{"formula": "m-hafnium(IV) oxide", "case": "nearest-neighbor Sc(Hf)–Y(Hf) pair, charge 0, atom: Sc with 7 O at 2.06 to 2.29 Å, part of the defect", "xc": "r2SCAN ΔSCF", "remark": "such values missed their lab check, which had only other elements", "Sc 2p core-level binding energy shift relative to substitutional Sc on the Hf site in charge state -1 [eV]": 0.27, "initial-state Sc 2p binding-energy shift with respect to the Sc_Hf defect with charge -1 [eV]": 0.29, "final-state relaxation contribution to the Sc 2p BE shift (reference: Sc on the Hf sublattice at charge -1) [eV]": -0.02}
{"formula": "wurtzite AlN", "sg": "P63mc", "case": "Sc on Al's site next to Sc on Al's site, charge 0, atom: Sc with 5 N at 2.04 to 2.88 Å, part of the defect", "xc": "HSE06 ΔSCF on r2SCAN geometries", "remark": "such values missed their lab check, which had only other elements", "Sc 2p core-level binding energy shift relative to substitutional Sc on the Al site in charge state 0 [eV]": -0.07}